Computed values

Task: estimate the rev-vdW-DF2 result for RuF₅* + AlH₂* → RuF₄* + AlH₂F* on RuAl(110) (Al/Ru termination) (remark: this method missed its lab check; the saddle has no imaginary mode on a rigid slab; a lower minimum lies just before the saddle; the top lies below the separated reactants or products).
Answer: barrier height from the separately adsorbed reactants -0.14 eV